At the PBEsol level, tetragonal Bi2Ca5O2 (P4/mmm, #123) shows a B0 of 55 GPa.
According to SevenNet-l3i5 (machine-learned potential), Y2PdZn (P4/mmm) has a B0 of 75 GPa.
At the MACE-MPA-0 (machine-learned potential) level, Ba3SrAu2O (P1) shows a B0 of 28 GPa.
According to PBEsol, orthorhombic Al3Sb2Se (Immm, #71) (in the Sc3Sb2Se lattice) has a B0 of 57 GPa.
At the r2SCAN level, tetragonal GaHg2LiTe4 (I-4, #82) shows a B0 of 34 GPa.
At the PET-OMat-S (machine-learned potential) level, rhombohedral FeInZn3O6 (R3m, #160) shows a B0 of 139 GPa.
At the r2SCAN level, tetragonal Cd2Au2La (I4/mmm, #139) (in the LaAu2Zn2 lattice) shows a B0 of 145 GPa.
At the MACE-MPA-0 (machine-learned potential) level, InAlB2As4 (I-42m) shows a B0 of 76 GPa.
At the PET-OMAD-S (machine-learned potential) level, monoclinic Sb4SSe5 (C2/m, #12) shows a B0 of 32 GPa.
At the PBEsol level, orthorhombic ZnMg3Se2Te2 (Pmm2, #25) shows a B0 of 44 GPa.
At the PET-OMat-S (machine-learned potential) level, orthorhombic Co2Ni3 (Cmmm, #65) (in the Rh3Co2 lattice) shows a B0 of 75 GPa.
At the PBEsol level, rhombohedral Al3Rh4Sc (R-3m, #166) (in the ScRh4Ga3 lattice) shows a B0 of 188 GPa.
At the PET-OMAD-S (machine-learned potential) level, orthorhombic AgRb2P (Cmcm, #63) shows a B0 of 22 GPa.
According to SevenNet-0 (machine-learned potential), monoclinic NbAlCa2O6 (C2/m, #12) has a B0 of 167 GPa.
At the MACE-MPA-0 (machine-learned potential) level, tetragonal Ga2Ni12MoTa (I4/mmm, #139) shows a B0 of 202 GPa.
According to PBEsol, trigonal Fr3HCl2 (P-3m1, #164) has a B0 of 12 GPa.
At the PBEsol level, cubic CoSr2PO6 (Fm-3m, #225) shows a B0 of 176 GPa.
According to PBEsol, half-Heusler SnPtMn has a B0 of 122 GPa.
According to PBEsol, BaCaPb (P4/nmm) has a B0 of 27 GPa.
According to PBEsol, FePt6Cu (P4/mmm) has a B0 of 259 GPa.
According to r2SCAN, rhombohedral CuV3Ti2 (R-3m, #166) has a B0 of 162 GPa.
At the SevenNet-l3i5 (machine-learned potential) level, orthorhombic Sn2HfLa2 (Immm, #71) shows a B0 of 54 GPa.
At the PET-OMAD-S (machine-learned potential) level, Sc4CSeS2 (Imma) (Imma order with 62% unlike pairs) shows a B0 of 110 GPa.
At the LDA level, cubic Li4HF3 (Pm-3m, #221) shows a B0 of 75 GPa.